- SrCaTe2 in R-3m, rhombohedral: DFT (PBE) harmonic mean of the directional hole effective masses 0.343 m_e
- TaNb3 in Fm-3m, cubic: DFT-LDA computed electronic band gap 0.00 eV
- CuBiO2 in P4mm, tetragonal: PBE+D3(BJ) c13 41.27 GPa, c33 67.28 GPa, c44 11.18 GPa, Voigt-Reuss-Hill Poisson ratio ν_VRH 0.358, isotropic aggregate VP 3.310 km s⁻¹, transverse sound velocity vt of the polycrystalline aggregate 1.555 km s⁻¹
- sillimanite (Al2SiO5), -0.8% biaxial strain in the (100) plane: MACE-MPA-0 (machine-learned potential) total energy per atom referenced to zero strain 1.303 meV atom⁻¹, direction-averaged in-plane stress σip (positive for tension) -2.456 GPa
- Ni2OS in R-3m, rhombohedral: PET-OMat-S (machine-learned potential) Hill shear modulus 61.38 GPa, Hill-averaged Young's modulus 159.2 GPa, c11 199.7 GPa, c12 107.8 GPa, c13 81.55 GPa, c33 231.4 GPa
- ZnSnPSb in I212121: DFT (r2SCAN) mean atomic volume 26.8 Å3/atom
- MgCd2Zn2S5 in R3m, rhombohedral: PET-OMat-S (machine-learned potential) c44 19.71 GPa, Voigt-Reuss-Hill Poisson ratio ν_VRH 0.328, isotropic aggregate VP 4.756 km s⁻¹, transverse sound velocity vt of the polycrystalline aggregate 2.405 km s⁻¹, elastic Debye temperature θD 281.9 K
- YLaAl2O6 in P-3m1, trigonal: DFT (r2SCAN) heat of formation -3.47 eV/atom